{"compound": "geikielite (MgTiO3)", "system": "(0001) facet, 18.5 Å slab", "lab value": "bulk MgTiO3 (geikielite, R-3): band gap = 3.7 eV", "method": "PBE", "computed bandgap [eV]": 3.6}
{"compound": "hexagonal WP", "space_group": "P-6m2, #187", "method": "revPBE", "remark": "doubtful: it includes the strain energy of another functional's geometry", "E_form [eV/atom]": -0.3}
{"compound": "α-SnO", "system": "sheet, 3-layer", "method": "PBE+D3(BJ)", "cleavage energy Ecl [J/m2]": 0.6}
{"compound": "ScSbSeTe2", "space_group": "R3m", "system": "sheet, 2 layers", "method": "rVV10", "cleavage energy Ecl [J/m2]": 0.5}
{"compound": "hexagonal WN", "space_group": "P6_3mc, #186", "lab value": "WN (phase not stated): density = 15940 kg/m³", "method": "PBEsol", "lattice constant a [Å]": 2.889, "cell length c [Å]": 6.414, "calculated density [g/cm3]": 14.17, "average nearest-neighbor distance [Å]": 1.990, "shortest interatomic contact [Å]": 1.990}
{"compound": "4H-Ge(0001) surface", "system": "H-terminated 19.7 Å slab", "method": "PBEsol", "ionisation energy [eV]": 4.2}
{"compound": "hexagonal NbVN2", "space_group": "P-6, #174", "method": "PBEsol", "mean density of states in a window of roughly ±0.4 eV centred on EF [states/eV per atom]": 0.257}
{"compound": "monoclinic MgHfO3", "space_group": "C2/m, #12", "method": "PBE", "volume per atom [Å³ per atom]": 13}